crystal & space group & system & theory & remark & highest Γ-point phonon frequency [cm⁻¹] \\
\hline
Hf$_{2}$MoIn & P4/mmm & at 6 GPa & r2SCAN meta-GGA & without LO-TO splitting & 208 \\